{"formula": "(31-42) TB in hcp-Ru", "xc": "DFT (r2SCAN)", "shortest Ru-Ru distance [Å]": 2.36}